Computed values

Calculations on La2Au4Zn3Ga [P-4m2] with r²SCAN yield a distance between the nearest gold and zinc atoms of 2.51 Å, a distance between the nearest gold and gallium atoms of 2.60 Å and a distance between the nearest lanthanum and zinc atoms of 3.38 Å.
Calculations on Ni2BiS [Pmma, no. 51] with r2SCAN+rVV10 yield a distance between the nearest nickel and sulfur atoms of 2.17 Å and a distance between the nearest nickel and bismuth atoms of 2.55 Å.
Calculations on Mn2Pd8Sn [C2/m, no. 12] with r²SCAN yield a distance between the nearest manganese and palladium atoms of 2.67 Å and a distance between the nearest palladium and tin atoms of 2.72 Å.
With r2SCAN+rVV10, we obtain for HgScF5 [Immm] a distance between the nearest scandium and fluorine atoms of 2.00 Å and a distance between the nearest mercury and fluorine atoms of 2.12 Å.
With r²SCAN, we obtain for CuAg3Au4 [I4/mmm, no. 139] a distance between the nearest silver and gold atoms of 2.81 Å, a distance between the nearest copper and gold atoms of 2.81 Å and a closest Ag–Ag contact distance of 2.87 Å.
Calculations on RbU2O6 [Imma, no. 74] with r2SCAN+U yield a distance between the nearest uranium and oxygen atoms of 2.06 Å and a distance between the nearest rubidium and oxygen atoms of 3.13 Å.
Calculations on Ti2W2Mn [I4/mmm, no. 139] with r²SCAN yield a closest W–W contact distance of 2.69 Å and a distance between the nearest titanium and manganese atoms of 2.71 Å.
With r2SCAN+rVV10, we obtain for WMoTe3Se [P-6m2, no. 187] a distance between the nearest tungsten and selenium atoms of 2.57 Å, a distance between the nearest molybdenum and tellurium atoms of 2.71 Å and a distance between the nearest tungsten and tellurium atoms of 2.71 Å.
With r²SCAN, we obtain for Hf2Rh [I4/mmm, no. 139] a distance between the nearest hafnium and rhodium atoms of 2.82 Å.
With r2SCAN+U, we obtain for SrTi2Nb2O6 [P4/mmm] a distance between the nearest titanium and oxygen atoms of 1.91 Å, a distance between the nearest niobium and oxygen atoms of 2.04 Å and a distance between the nearest strontium and oxygen atoms of 2.80 Å.
Calculations on KCu2Sc3Se6 [C2/m] with r²SCAN yield a distance between the nearest copper and selenium atoms of 2.41 Å, a distance between the nearest scandium and selenium atoms of 2.67 Å and a distance between the nearest potassium and selenium atoms of 3.56 Å.
With r²SCAN, we obtain for Tb2Ru2O7 [Fd-3m] a distance between the nearest ruthenium and oxygen atoms of 2.00 Å and a distance between the nearest terbium and oxygen atoms of 2.20 Å.